DFT results

Within RPBE on rescaled rev-vdW-DF2 geometries, one Cu atom replacing one Si atom 1.5 Å under the Si-terminated (011) face of IrSi (shortest axis b, longest axis c) (remark: the same calculation in rev-vdW-DF2 missed its lab check on pure metals) is found to have an E$_{sub}$ (Cu replacing Si, solid Cu and Si as references) of 2.39 eV and a segregation energy ΔE$_{seg}$ referenced to a like site 4.5 Å beneath the surface (negative values favour this site) of -0.17 eV.
Within LAK on r2SCAN geometries, c-Ge (Fd-3m) containing 1.4×10²¹ Pb atoms per cm³ on lattice sites (3.12 at.%) (neutral dopants on a regular lattice, r2SCAN cell of the dopant-free crystal, SOC off, L valley used for the CBM) (remark: not checked against measurements) is found to have a calculated E$_g$ (undoped host) of 0.754 eV and a calculated HOMO–LUMO gap of the doped supercell over the sampled k-points of 0.653 eV.
Within LAK on r2SCAN geometries, an O atom (bonded to 2 In and 1 Zn; 3.17 Å from the defect) at an O vacancy holding one H (charge +1; as H on metal; the missing O was bonded to 1 In, 1 Ga and 2 Zn; nearest metals Zn at 1.9 Å, Zn at 1.9 Å, In at 2.3 Å, Ga at 2.9 Å and Ga at 3.6 Å) in amorphous 1:1:2 indium-gallium-zinc oxide (remark: such values missed their lab check; a learned potential made the glass) is found to have a C_Q (e²qQ/h) of ¹⁷O of 6.22 MHz.
Within transition-state theory on optB88-vdW//r2SCAN+rVV10, RuO4 adsorbed on a full inhibitor layer of benzotriazole (bound by benzotriazole → C6H4N3* + ½ H2; 5.0 per nm²), less one molecule per cell, on bare TiN(100) slab (lateral cell area: 1.78 nm²) (remark: not checked against measurements; it binds more strongly between the inhibitors; the adsorbed precursor is ionized, so this holds only at about one per cell; with estimated vibrations) is found to have an activation energy of non-dissociative desorption at 250 °C (Arrhenius) of 0.60 eV, a log10 of the rate coefficient for molecular desorption in s⁻¹ at 150 °C of 8.3, a log10 of the rate coefficient for molecular desorption in s⁻¹ at 250 °C of 9.7 and a log10 of the rate coefficient for molecular desorption in s⁻¹ at 350 °C of 10.6.